Calculated properties

Calculations on MnPtS4 (space group #10) with PBE0-1/3 yield a largest spin moment on one atom of 3.640 μB. With PBEsol, we obtain for a film, in (11-20) orientation, of HfAgZn (slab thickness of about 9 Å) a calculated band gap of 0.00 eV. With HSE06, we obtain for CoV2S4 (space group C2/m) a calculated band gap of 0.00 eV. With vdW-DF-cx, we obtain for the (101) surface plane of Ti2MoGa2 (space group #127) (12.1 Å thin film) a work function of 3.72 eV. Calculations on the Zr_Y defect (17-fold site) in Y3Ag3Ga8 (space group #12) (1 out of 6) with PBEsol yield a density of states within about 0.4 eV of the Fermi level of 0.340 states/eV per atom. With HSE06, we obtain for the (10-10) surface plane of FeNi2 (space group #189) (17.6 Å thin film) (remark: doubtful: the cells may be in different spin or electronic states, so their differences needn't come from the stated change) a net magnetic moment of 1.53 μB/atom. With OFR2, we obtain for the neutral V_Ca defect in CaMg6Y2 (space group #162) (vs. pure elements, 54 atoms/cell) (remark: doubtful: it includes the strain energy of another functional's geometry) a formation energy of 1.37 eV. Calculations on the Bi_Hg defect in Cd5HgS4Se2 (space group #156) (1 out of 4) with HSE06 yield a calculated widest gap near the Fermi level of 1.542 eV and a calculated gap between filled and empty levels of 0.000 eV.